Compound, Space group, System, Method, Remark, Result
"amorphous SiO2 with a methylated surface, used as a model of SiOCH, having 2.8 Si-CH3 and 1.4 OH per square nanometer", -, "RuO4 adsorbed on a full inhibitor layer of (dimethylamino)dimethyl(octyl)silane (bound by SiMe2(nOct)(NMe2) + H* → SiC10H23* + C2H7N; 0.7 per nm²), 1.45 nm² cell", optB88-vdW//r2SCAN+rVV10, not checked against measurements; one patch of a glass that a learned potential made; the slab may have a lower form, "adsorption energy for molecular (undissociated) adsorption, negative if favourable -0.51 eV"
the reaction CH3CHCHCCH* → CH3CCHCCH* + H* on Al/Ir-terminated IrAl(110), -, -, RPBE//rev-vdW-DF2, not checked against measurements, reaction energy at infinite separation of the adsorbed species -0.06 eV
wurtzite ZnO, P63mc, "Se on O's site, charge +1, spin 1/2, about C1 symmetry, nucleus: O with 4 Zn at 1.95 to 1.99 Å, 3.27 Å from the atom with the most spin", HSE06 hybrid DFT, -, ¹⁷O principal hyperfine coupling constant (smallest in magnitude) -2.08 MHz; principal component of A(¹⁷O) with the second-largest magnitude -2.21 MHz; ¹⁷O A-tensor eigenvalue of largest magnitude -35.4 MHz; core correction A_1c to the ¹⁷O Fermi-contact hyperfine coupling 9.63 MHz
the reactant complex of the gas-phase protolysis MnCp2 + N2H4 → Mn(NH2NH)Cp + CpH, -, sextet, PW6B95-D3(BJ)//ωB97X-D3(BJ), not checked against measurements; a ground state's spin is unsure, enthalpy relative to the separated reactants at 298 K -42.1 kJ/mol
Mn at the symmetric [1-210] tilt grain boundary with (10-11) boundary plane in hcp Ru, -, "most stable site, one solute atom per 0.66 nm²", r2SCAN meta-GGA, -, shortest Mn–Ru interatomic distance involving the solute 2.51 Å; Bader charge of solute Mn 0.66 e; magnetic moment of the Mn solute (Hirshfeld) 2.96 μB; Voronoi cell volume of the Mn solute 12.9 Å³
"near-interface trivalent carbon defect (C in place of a top-layer Si, bound to three C) in model 4 of the polar-face SiO2/4H-SiC stack", -, "0.9 Å into the 4H-SiC from interface 1, the Si face, (0001), of 4H-SiC against SiO2, total charge 0, reaction: C• + HCl → C-Cl + H", LC-ωPBE, one path at one site in one model; not checked against measurements, E_a (forward) 1.45 eV; barrier height for the reverse reaction 0.39 eV; reaction energy (negative = exothermic) 1.06 eV
a-SiCN:H with 21 at.% H (modeled as Si46N32C26H28), -, "one Ne atom, at one cell's lowest site, centred 2.35 Å from the nearest atom of the undisturbed glass, closest contact Ne to H 2.38 Å, at rest", r2SCAN+rVV10, the glass is a bond-switching model, net Bader charge of the neon atom -0.03 e; maximum host-atom displacement 0.03 Å; E_strain (glass) 0.00 eV
atomic O adsorbed on bare 4H-SiC(11-20), -, coverage 0.93 per nm², r2SCAN+rVV10, a bond of the surface opens, net charge of the adsorbed species by Bader partitioning -1.73 e; adsorption-induced vacuum level shift 0.01 eV; modulus of the adsorbate's Hirshfeld-projected spin magnetic moment 0.00 μB
α-Al2O3, -, "(N_O–V_O) defect complex, charge -1, C1 symmetry, local vibrational mode: the only one", r2SCAN meta-GGA, "its lab check passed, but had no case like this", harmonic ¹⁴N → ¹⁵N isotope shift for the defect N atom -22.7 cm-1
a-InGaZnO (In:Ga:Zn = 3:2:1), -, "In atom (bonded to 6 O; 3.77 Å from the defect) at an O vacancy (charge 0; the missing O was bonded to 2 In and 1 Ga; nearest metals In at 1.8 Å, In at 2.3 Å, Ga at 2.6 Å, Ga at 3.0 Å and Ga at 3.3 Å)", r2SCAN meta-GGA, not checked against measurements; a learned potential made the glass; it may ionize in a larger cell; with the core hole its sign may differ, initial-state In 1s core-level shift (CLS) from the mean In binding energy in the defect-free film -0.18 eV; initial-state In 1s core-level binding energy shift relative to the same atom in the defect-free structure 0.02 eV
"HNMe2 adsorbed on hydroxylated monoclinic HfO2(-111), with 2.3 terminal OH and 2.3 bridging OH per nm²", -, "coverage 0.76 per nm², intact", RPBE-D3//r2SCAN+rVV10, not checked against measurements, "E_slab+ads − E_slab − E_ads,free -1.34 eV"
loss of H⁺ from [Ru(C2H3N3)(H2O)5]²⁺ to form [Ru(C2H2N3)(H2O)5]⁺ in aqueous solution, -, "ligand, in any protonation state: 1,2,4-triazole", r2SCAN-D4/SMD//B3LYP-D4 with 12 explicit outer waters, the same calculation in ωB97M-V/SMD missed its lab check; the method's mean absolute error on like measurements is 2.6 log units, "dissociation constant (pKa, 25 °C) 3.5"